DFT results

Within GGA-PBE, Hf3ZrN4 (space group Cmmm, #65) (-1% biaxial strain in the (001) plane) is found to have a density of states within about 0.2 eV of the Fermi energy of 0.312 states/eV per atom, an E_strained − E_unstrained of 3.966 meV atom⁻¹ and a mean in-plane stress (negative in compression) of -5.356 GPa. PbCdH4 (space group P4/mmm, #123) was studied in r²SCAN, where its density of states within about 0.2 eV of the Fermi energy equals 0.079 states/eV per atom. NiSe (space group F-43m) was studied in GGA-PBEsol, where its density of states within about 0.2 eV of the Fermi energy equals 0.970 states/eV per atom, its average vF equals 5.465 10⁵ m/s, its polycrystalline shear modulus in the Voigt-Reuss-Hill approximation equals 11.23 GPa, its Hill Young's modulus EH equals 32.52 GPa, its c11 equals 113.6 GPa and its c12 equals 98.69 GPa. protactinium nitride (space group P6_3mc, #186) was studied in revTPSS, where its density of states within about 0.2 eV of the Fermi energy equals 1.239 states/eV per atom, its average vF equals 2.008 10⁵ m/s and its energy relative to the rock-salt phase equals 640.7 meV atom⁻¹.